Calculated properties

Within DFT (PBEsol), MgMnW2O8 in P2 (spins parallel) is found to have an atomic volume of 11.0 Å³ per atom.
Ti3Sn in Pm-3m, No. 221 (+0.8% (001) biaxial strain) was studied in DFT (PBEsol), where its atomic volume equals 17.4 Å³ per atom.
Within EAM (force field), Co7Ag in Fmm2 (+3% biaxial strain in the (001) plane) is found to have an atomic volume of 12.3 Å³ per atom.
YWO4 in I41/a, No. 88 was studied in DFT (r2SCAN), where its atomic volume equals 12.5 Å³ per atom.